DFT results

Compound, Space group, System, Theory, Remark, Result
intermetallic ZrIr2(0 0 1) surface, "I4_1/amd, tetragonal", d_slab = 6.2 Å, HSE, doubtful: it includes the strain energy of another functional's geometry, surface energy 2.73 J/m2
Ti3Fe4Ga, P4/mmm, -, r²SCAN, -, density of states within about 0.2 eV of the Fermi level 0.422 states/eV per atom